DFT results

crystal & case & method & remark & theoretical shift in bandgap energy from the undoped to the doped crystal (host-like band edges) [eV] \\
\hline
AlAs (F-43m) with Se on 1.56% of the As sites (3.4×10²⁰ cm⁻³) & periodic array of neutral dopants, at the undoped r2SCAN lattice, no spin-orbit coupling & HSE06 on r2SCAN geometries & this method missed its lab check & -0.020 \\
Cd-doped GaAlAs2 (P-4m2, 1.4×10²¹ cm⁻³, 12.5% of Ga sites substituted) & periodically doped ordered alloy, neutral impurities, r2SCAN cell parameters from before doping, excluding SOC & r²SCAN & the same calculation in HSE06 missed its lab check & 0.028 \\
InAlP2:Ge (P-4m2, [Ge] = 6.8×10²⁰ cm⁻³, 6.25% of In sites) & periodically doped ordered alloy, neutral impurities, r2SCAN cell parameters from before doping, excluding SOC & LAK on r2SCAN geometries & not checked against measurements; other states lie between the host-like edges & -0.026 \\
F-43m BP with [C_B] = 2.7×10²¹ cm⁻³ (6.25% of B sites) & neutral dopants on a regular lattice, r2SCAN cell of the dopant-free crystal, SOC off & LAK on r2SCAN geometries & the same calculation in HSE06 missed its lab check & -0.086 \\
2H-WS2 (P63/mmc) with a substitutional Cl_S density of 7.7×10²⁰ cm⁻³ (2.08% of the S sublattice) & bulk vdW solid, neutral dopant array, undoped-host lattice parameters from r2SCAN+rVV10, site point group 3m, SOC off & LAK on r2SCAN+rVV10 geometries & the same calculation in HSE06 missed its lab check; another form is close in energy, and other methods may prefer it; its carriers are neither clearly free nor bound & -0.042 \\
heavily Sr-doped ZnO (P6₃mc) at a doping level of 5.9×10²⁰ cm⁻³ (1.39% of Zn replaced) & neutral dopants on a regular lattice, r2SCAN cell of the dopant-free crystal, SOC off & LAK on r2SCAN geometries & the same calculation in HSE06 missed its lab check & 0.040 \\
InSb (space group F-43m) doped with 4.5×10²⁰ cm⁻³ Te occupying 3.12% of the Sb sublattice & non-SOC calculation, ordered array of charge-neutral dopants, undoped r2SCAN+rVV10 cell parameters & HSE06 on r2SCAN geometries & this method missed its lab check & -0.015 \\
F-43m AlAs with [Si_As] = 1.4×10²¹ cm⁻³ (6.25% of As sites) & neutral dopants on a regular lattice, r2SCAN cell of the dopant-free crystal, SOC off & r²SCAN & the same calculation in HSE06 missed its lab check & -0.178 \\
Si3Ge:N (P-4m2, [N] = 1.9×10²⁰ cm⁻³, 1.56% of Ge sites) & chemically ordered alloy, neutral supercell dopants, host r2SCAN lattice constants, m site symmetry, SOC neglected & LAK on r2SCAN geometries & not checked against measurements; another form is close in energy, and other methods may prefer it; other states lie between the host-like edges & -0.013 \\
V-doped β-Ga2O3 (C2/m, 8.33% of Ga sites substituted, 3.2×10²¹ cm⁻³) & dopants: neutral and periodic, site neighbors: 6 O, lattice: undoped r2SCAN, SOC: off & TASK on r2SCAN geometries & not checked against measurements; other states lie between the host-like edges & 0.261 \\
F-doped cubic SrTiO3 (Pm-3m) with 4.17% of the O sites substituted (2.1×10²¹ cm⁻³) & neutral dopants on a regular lattice, r2SCAN cell of the dopant-free crystal, SOC off & TASK on r2SCAN geometries & the same calculation in HSE06 missed its lab check; forms that distort the whole host were lower & 0.257 \\
C-doped cubic BN (F-43m) with 6.25% of the N sites substituted (5.3×10²¹ cm⁻³) & neutral dopants on a regular lattice, r2SCAN cell of the dopant-free crystal, SOC off & LAK on r2SCAN geometries & the same calculation in HSE06 missed its lab check & -0.354 \\
SiGe (space group F-43m) doped with 3.7×10²⁰ cm⁻³ Be occupying 1.56% of the Si sublattice & periodically doped ordered alloy, neutral impurities, r2SCAN cell parameters from before doping, excluding SOC & TASK on r2SCAN geometries & the same calculation in HSE06 missed its lab check & -0.076 \\
ZnSe (space group F-43m) doped with 3.4×10²⁰ cm⁻³ Li occupying 1.56% of the Zn sublattice & neutral dopants on a regular lattice, r2SCAN cell of the dopant-free crystal, SOC off & r²SCAN & the same calculation in HSE06 missed its lab check & 0.019 \\
BP (space group F-43m) doped with 6.7×10²⁰ cm⁻³ Be occupying 1.56% of the B sublattice & neutral dopants on a regular lattice, r2SCAN cell of the dopant-free crystal, SOC off & r²SCAN & the same calculation in HSE06 missed its lab check & -0.062 \\
BP (F-43m) with Si on 3.12% of the B sites (1.3×10²¹ cm⁻³) & periodic array of neutral dopants, at the undoped r2SCAN lattice, no spin-orbit coupling & HSE06 on r2SCAN geometries & this method missed its lab check & -0.100 \\